Simulation summary

compound & symmetry & functional & computed band gap [eV] \\
\hline
Sn$_4$S$_2$SeTe & Pm & optB88-vdW & 0.64 \\
tetragonal lead titanium oxide & - & hybrid DFT (HSE06) & 3.22 \\